Simulation summary

r2SCAN+rVV10 run on chalcopyrite GaLiTe2 finished: K_0 = 31 GPa
r²SCAN run on Zr5Mg2YCN7 in I4mm finished: K_0 = 225 GPa
r2SCAN+U run on Ti2MnO6 in P42/mnm finished: K_0 = 236 GPa
r²SCAN run on Mg2TiGeO6 in R3 finished: K_0 = 183 GPa